We ran G0W0@ωB97X-D3(BJ)//ωB97X-D3(BJ) on gaseous RuH(hfac)(CO)2 (name: dicarbonyl(hexafluoroacetylacetonato)hydridoruthenium) (remark: not checked against measurements) and found that its binding energy of occupied level 31, counted from the highest, with levels of like energy grouped is 35.1 eV and its binding energy of occupied level 32, counted from the highest, with levels of like energy grouped is 38.4 eV.